Calculated properties

Task: estimate the PBEsol result for Ga2Al4N5P (P3m1).
Answer: D(E) averaged from about 0.4 eV below to about 0.4 eV above E_F 0.075 states/eV per atom

Q: What does LDA give for LiCaCl3 (Cmc21)?
A: The mean atomic volume is 20.4 A^3/atom.

Q: What does r2SCAN give for ZrPt4Au4 (I4/mmm) (applied [100]–[001] shear of +0.75%)?
A: The D(E) averaged from about 0.2 eV below to about 0.2 eV above E_F is 0.246 states/eV per atom, the energy relative to the unstrained structure is 0.185 meV atom⁻¹ and the τ is 0.484 GPa.

Task: estimate the SevenNet-l3i5 (machine-learned potential) result for Ca3Ta2O3Te4 (P63).
Answer: polycrystalline shear modulus in the Voigt-Reuss-Hill approximation 12.03 GPa, Young's modulus (Voigt–Reuss–Hill average) 32.88 GPa, stiffness matrix element C11 56.81 GPa, stiffness matrix element C12 32.48 GPa, stiffness matrix element C13 33.54 GPa and stiffness matrix element C33 58.30 GPa

Q: What does r2SCAN give for Bi2SbS4 (Imma) (+2% uniaxial strain along [100])?
A: The D(E) averaged from about 0.4 eV below to about 0.4 eV above E_F is 0.334 states/eV per atom.

Task: estimate the SevenNet-l3i5 (machine-learned potential) result for Zr2Pt3Pd3 (Pmmm).
Answer: mean atomic volume 16.6 A^3/atom

Q: What does r²SCAN0 give for FrK2AgAu2Sb2 (C2/m)?
A: The computed band gap is 2.11 eV.

Q: What does r2SCAN give for In3Ga4Sb4As3 (R3m) ((0001) biaxial strain, ε = +2.4%)?
A: The energy relative to the unstrained structure is 11.00 meV atom⁻¹ and the average in-plane stress (σ_xx + σ_yy)/2 (tensile > 0) is 2.483 GPa.

Task: estimate the r2SCAN result for Mg3Pt3Zn2 (Immm) ((001) biaxial strain, ε = +0.5%).
Answer: mean atomic volume 15.2 A^3/atom

Q: What does DD-RSH-CAM give for 27H-silicon carbide (uniaxial [11-20] strain of +1%)?
A: The computed band gap is 2.94 eV.
As measured, unstrained SiC (α, P63mc) has a band gap of 3.03 eV (0 K).

Q: What does PBEsol give for Ir3Co4Ni (P4mm)?
A: The magnetic moment is 0.68 Bohr magnetons per atom.

Task: estimate the LDA result for Sn4SSe2Te (P4/mmm).
Answer: enthalpy of formation -0.39 eV per atom